DFT results

Q: What does DFT (LDA) give for MoReS3Te (P3m1) (-0.5% biaxial strain in the (0001) plane)?
A: The mean density of states in a window of roughly ±0.2 eV centred on EF is 0.332 states/eV per atom.

Q: What does SCAN give for monoclinic niobium antimonide NbSb2 (C2/m, No. 12) (-3.6% equibiaxial strain in (010))?
A: The mean density of states in a window of roughly ±0.2 eV centred on EF is 0.194 states/eV per atom.

Q: What does SCAN give for Sr2RuSnO6 (I4/m)?
A: The mean density of states in a window of roughly ±0.2 eV centred on EF is 0.925 states/eV per atom and the max. atomic spin moment ms is 0.000 μB.

Q: What does DFT (LDA) give for a 2D form of HgGaSSe (+1% in-plane biaxial strain)?
A: The mean density of states in a window of roughly ±0.2 eV centred on EF is 0.344 states/eV per atom, the strain energy is 1.503 meV/atom and the average in-plane stress (tensile positive) is 0.943 N/m.

Q: What does DFT (PBE) give for θ-TaN (+2.4% uniaxial strain parallel to [0001])?
A: The mean density of states in a window of roughly ±0.2 eV centred on EF is 0.034 states/eV per atom, the strain energy is 14.24 meV/atom and the tension-positive uniaxial stress is 17.14 GPa.

Q: What does DFT (r2SCAN) give for monoclinic intermetallic Co3In2Bi2 (C2/m, No. 12)?
A: The mean density of states in a window of roughly ±0.2 eV centred on EF is 0.444 states/eV per atom, the spin polarisation in the vicinity of the Fermi level is -1.49 % and the max. atomic spin moment ms is 1.718 μB.

Q: What does DFT (LDA) give for hexagonal intermetallic PdNi2 (P63/mmc, No. 194)?
A: The mean density of states in a window of roughly ±0.2 eV centred on EF is 2.034 states/eV per atom, the spin polarisation in the vicinity of the Fermi level is -66.94 % and the max. atomic spin moment ms is 0.631 μB.

Task: estimate the optB88-vdW result for tetragonal SiGe2C (P-4m2, No. 115) (+1.5% axial strain along [100] at fixed cross-section).
Answer: mean density of states in a window of roughly ±0.2 eV centred on EF 0.064 states/eV per atom, strain energy 2.258 meV/atom and tension-positive uniaxial stress 2.755 GPa

Task: estimate the DFT (PBE) result for hexagonal intermetallic IrRhCu6 (P-6m2, No. 187).
Answer: mean density of states in a window of roughly ±0.2 eV centred on EF 0.889 states/eV per atom

Task: estimate the r2SCAN+rVV10 result for PdFePtNi (Pmmm).
Answer: mean density of states in a window of roughly ±0.2 eV centred on EF 0.618 states/eV per atom, mean Fermi velocity ⟨vF⟩ 3.763 10⁵ m/s, spin polarisation in the vicinity of the Fermi level -61.62 % and max. atomic spin moment ms 3.456 μB

Task: estimate the DFT (r2SCAN) result for tetragonal yttrium zinc thallium carbide YZnTlC2 (P-4m2, No. 115) (remark: doubtful).
Answer: mean density of states in a window of roughly ±0.2 eV centred on EF 0.310 states/eV per atom

Task: estimate the revPBE result for Re2SeTe3 (P3m1).
Answer: mean density of states in a window of roughly ±0.2 eV centred on EF 0.724 states/eV per atom, spin polarisation in the vicinity of the Fermi level 34.97 % and max. atomic spin moment ms 0.780 μB

Q: What does DFT (PBEsol) give for rhombohedral copper gallium sulfide CuGaS2 (R-3m, No. 166) (-3% equibiaxial strain in (0001))?
A: The mean density of states in a window of roughly ±0.2 eV centred on EF is 0.376 states/eV per atom, the mean Fermi velocity ⟨vF⟩ is 4.357 10⁵ m/s, the strain energy is 17.28 meV/atom and the avg. in-plane stress (+ = tension) is -6.128 GPa.

Task: estimate the SCAN result for ZrTiSi2 (Pmc21).
Answer: mean density of states in a window of roughly ±0.2 eV centred on EF 0.263 states/eV per atom

Q: What does DFT (r2SCAN) give for monoclinic tantalum platinum sulfide TaPtS4 (P2/m, No. 10)?
A: The mean density of states in a window of roughly ±0.2 eV centred on EF is 0.562 states/eV per atom.

Q: What does LDA (VWN) give for monoclinic zirconium titanium molybdenum nitride ZrTi2Mo2N5 (C2/m, No. 12)?
A: The mean density of states in a window of roughly ±0.2 eV centred on EF is 0.468 states/eV per atom.